Calculated properties

DD-RSH-CAM predicts that Fᵢ in cubic perovskite TiSrO₃ has a distance from the F atom to its nearest neighbour, Ti (charge +1) of 2.08 Å and a distance from the F atom to its nearest neighbour, Ti (charge -1) of 2.12 Å.